| formula | case | theory | remark | result |
|---|---|---|---|---|
| fluorinated m-HfO₂(001) with 7.6 bridging F/nm² | B atom (bonded to 4 H and B; 1.8 Å above the adsorbate-free surface's top heavy atom) of intact adsorbed B2H6, at a coverage of 0.95/nm² | HSE06 ΔSCF on r2SCAN+rVV10 geometries | its lab check passed, but had no case like this; one of several forms of this termination; the surface is metastable, as it has a lower form; at best metastable, as a reacted form is lower | BE(B 1s) relative to E_vac of the surface prior to adsorption (single-line experimental calibration) 196.35 eV |
| SiO₂ on (001) silicon | added B atom (bonded to 3 Si at 2.00 to 2.02 Å; 1.0 Å into the Si from the interface) at a Si dangling bond (backed by three Si, a model of the Pb1 centre) with B in place of the Si (charge -1; spin moment 1 μB; 1.0 Å into the Si from the interface) in a stack | PBEsol ΔSCF on HSE06 geometries | atoms' shifts narrowly missed their lab check; one small model of the interface; the mean of any spin-split line | Si-VBM-referenced B 1s binding energy E_b with single-line calibration to experiment 187.80 eV |
| HfO₂/SiO₂ on strained Si₀.₇₅Ge₀.₂₅(001) lattice-matched in plane to Si | added B atom (bonded to 1 O at 1.33 Å and 2 Ge at 2.07 to 2.08 Å; 0.9 Å into the Si0.75Ge0.25 from the Si0.75Ge0.25/SiO2 interface at the channel's lower face) at a Si dangling bond (backed by two Ge and one O) with B in place of the Si (charge 0; 0.9 Å into the Si0.75Ge0.25 from the Si0.75Ge0.25/SiO2 interface at the channel's lower face) in a stack | r2SCAN ΔSCF on HSE06 geometries | atoms' shifts narrowly missed their lab check; one small model of the interface; the alloy is an ordered stand-in; a final state kept from drawing electrons into an empty level | B 1s BE referenced to the Si₀.₇₅Ge₀.₂₅ VBM (calibrated to a single experimental peak) 190.09 eV |